Simulation summary

Q: What does a learned potential give for FeNi8S8 (Fm-3m, no. 225) (pair: Fe Ni)?
A: The lowest energy to swap two atoms with a machine-learned force field (MLFF-optimized cells, not reoptimized by DFT) is 0.19 eV and the MLIP energy of the most stable alternative ordering relative to the crystal (smallest cells, or any cell if clearly below the crystal, relaxed with the MLIP but not DFT) is 3 meV/atom.

Task: estimate the a learned potential result for Ni4Fe3As4 (I-42m, no. 121) (pair: Fe Ni).
Answer: lowest energy to swap two atoms with a machine-learned force field (MLFF-optimized cells, not reoptimized by DFT) 0.29 eV and MLIP energy of the most stable alternative ordering relative to the crystal (smallest cells, or any cell if clearly below the crystal, relaxed with the MLIP but not DFT) 64 meV/atom

Task: estimate the a learned potential result for MnNaF3 (P1, no. 1) (pair: Mn Na).
Answer: lowest energy to swap two atoms with a machine-learned force field (MLFF-optimized cells, not reoptimized by DFT) 0.00 eV and MLIP energy of the most stable alternative ordering relative to the crystal (smallest cells, or any cell if clearly below the crystal, relaxed with the MLIP but not DFT) -14 meV/atom

Q: What does a learned potential give for Pd2AgSn (Fm-3m) (pair: Ag Pd)?
A: The lowest energy to swap two atoms with a machine-learned force field (MLFF-optimized cells, not reoptimized by DFT) is 0.54 eV and the MLIP energy of the most stable alternative ordering relative to the crystal (smallest cells, or any cell if clearly below the crystal, relaxed with the MLIP but not DFT) is 131 meV/atom.